Calculated properties

r2SCAN+D3(BJ)-ATM gives the (100) surface of LaZn5Ga2 (Immm) (10.1 Å film) a computed energy band gap of 0.00 eV.
DFT (LDA) gives the (0001) facet of In2Pd4Ti3 (P-3m1) (8.5 Å thick) (remark: doubtful) a net spin moment of 0.00 μB/atom.
DFT-HSE06 predicts that Pt5TiV4 (P4/mmm) (remark: doubtful: it includes the strain energy of another functional's geometry) has a formation energy from the elements of -0.72 eV atom⁻¹.
HISS predicts that the (100) facet of Al3V4 (I4/mmm) (4.7 Å thick) has a computed energy band gap of 0.00 eV.
r2SCAN+D3(BJ)-ATM+SOC gives the (001) facet of AuIn3 (Pmmn) (18.1 Å thick) a computed energy band gap of 0.00 eV.
DFT (LDA) predicts that the (010) facet of PbSn5Te6 (C2/m) (13.4 Å thick) has a computed direct band gap of 0.481 eV.
r2SCAN+D3(BJ)-ATM predicts that substitutional Cd on the Al site (Cd(Al)) (4-fold site) in Al5Ba5In (P-6m2) (substituted fraction x = 1/15) (remark: doubtful: the cells may differ in a second way, such as a distortion that only some of them made, so their differences needn't come from the stated change) has a D(E) averaged from about 0.4 eV below to about 0.4 eV above E_F of 0.604 states/eV per atom.
PET-OMat-S (machine-learned potential) predicts that substitutional Ni on the Fe site (Ni(Fe)) in FeSc3Si3 (C2/m) (substituted fraction x = 1/6) has a ΔE_sub of -0.42 eV.
DFT-HSE06 gives the (010) surface of In5N2P3 (Cm) (3.9 Å film) a computed direct band gap of 2.463 eV.
DFT-HSE06 gives the (010) surface of IrNi5 (Cm) (7.6 Å film) a net spin moment of 0.91 μB/atom.
rev-vdW-DF2 gives S2Ta (Cm) a D(E) averaged from about 0.4 eV below to about 0.4 eV above E_F of 0.518 states/eV per atom.
EAM (force field) gives Fe4NiPt3 (C2/m) a G_Hill of 46.68 GPa, a Hill-averaged Young's modulus of 129.2 GPa and a Poisson's ratio (Voigt–Reuss–Hill average) of 0.384.
DFT-PBEsol predicts that a neutral Pt vacancy (V(Pt)) (14-fold site) in Ge4Ni4Pt3 (P3m1) (cell size N_atoms = 33) has a D(E) averaged from about 0.4 eV below to about 0.4 eV above E_F of 0.510 states/eV per atom.
DFT-HSE06 predicts that Ba2PtPd3Ga4 (C222) (remark: doubtful: it relaxed to a cell whose proportions differ from the given one's by over 8%) has a D(E) averaged from about 0.4 eV below to about 0.4 eV above E_F of 0.427 states/eV per atom.
r2SCAN+D3(BJ) gives substitutional Hg on the Tl site (Hg(Tl)) in InNa2S4Tl (P2/m) (substituted fraction x = 1/4) a ΔE_sub of 1.21 eV.
HSE12s gives a neutral H interstitial in Co2AuTe4 (I41/amd) (28-atom cell) a D(E) averaged from about 0.4 eV below to about 0.4 eV above E_F of 0.214 states/eV per atom.
DFT-HSE06 gives substitutional La on the Ba site (La(Ba)) in Au2Ba4O8Sr (I4/mmm) (substituted fraction x = 1/12) (remark: doubtful: a missing or small moment may come from starting with too little spin, or none) a cell spin magnetic moment of 0.000 μB and a highest spin moment of any atom of 0.000 μB.
DFT-HSE06 predicts that the (11-20) facet of BaO3Pd (P6_3mc) (11.3 Å thick) has an ionization energy of 5.87 eV.
DFT-PBEsol gives the (101) facet of In2Pt (I4/mcm) (8.5 Å thick) a specific surface energy of 0.91 J/m².
HISS predicts that neutral Rh on the Ga site (Rh(Ga)) in GaPdRhZn (P4mm) (cell size N_atoms = 32) has a D(E) averaged from about 0.4 eV below to about 0.4 eV above E_F of 0.230 states/eV per atom.
DFT-r2SCAN predicts that the (110) facet of CuPdScSn (F-43m) (4.5 Å thick) has an average nearest-neighbor distance of 2.702 Å, a film thickness t from the outermost nuclear positions of 2.487 Å and a shortest nearest-neighbor distance of 2.685 Å.
PET-OMat-S (machine-learned potential) gives a neutral Se vacancy (site 2 of 10) in Ta2Nb2MoSe10 (R3m) (45-atom cell, from the pure elements) (remark: doubtful: it includes the strain energy of another functional's geometry) an E_f of 2.66 eV.
r2SCAN+D3(BJ)-ATM predicts that the (001) facet of Sc3Te4 (C2/m) (12.6 Å thick) has an electron work function of 4.63 eV.
DFT-r2SCAN gives substitutional S on the O site (S(O)) (1-fold site) in F3O4PSn3 (P1) (substituted fraction x = 1/12) a ΔE_sub of 3.03 eV.
PBEsol+DMFT gives a neutral Co vacancy (V(Co)) in CoFeNi2 (P4/mmm) (cell size N_atoms = 32) a largest local d moment surviving at long times in the paramagnet of 2.478 μB and a largest instantaneous d-electron local moment of 2.724 μB.
r2SCAN+rVV10 gives the (001) facet of RuSi2Ta2 (C2/m) (7.9 Å thick) a specific surface energy of 3.00 J/m².
AM05 predicts that substitutional Ca on the Sr site (Ca(Sr)) in B2NRh2Sr (I4/mmm) (substituted fraction x = 1/5) (remark: doubtful: it includes the strain energy of another functional's geometry) has a ΔE_sub of -0.12 eV.
r2SCAN+rVV10 predicts that Au8Co (I4/mmm) (remark: not the ground state) has a V/N of 16.7 Å3/atom.
DFT-r2SCAN gives the (10-10) facet of AuPt (P6_3/mmc) (12.1 Å thick) a D(E) averaged from about 0.4 eV below to about 0.4 eV above E_F of 0.668 states/eV per atom.
DFT (LDA) predicts that the (11-20) facet of NaRhS2 (P-3m1) (3.6 Å thick) has a computed energy band gap of 0.00 eV.
r2SCAN+rVV10 gives a sheet of GeS a computed largest eigenvalue gap in the neighborhood of the Fermi level of 2.822 eV and a computed energy gap between occupied and unoccupied states of 2.822 eV.
DD-r2SCANH gives CrInO6Sc (Fmm2) an optical absorption threshold at 10 per micron of 4.057 eV, a reflectivity at 589 nm of 15.38 %, a real part of the complex refractive index at 589 nm of 2.291, an extinction coefficient at 589 nm of 0.000, a real part of the complex refractive index at 193 nm of 2.055 and an extinction coefficient at 193 nm of 1.037.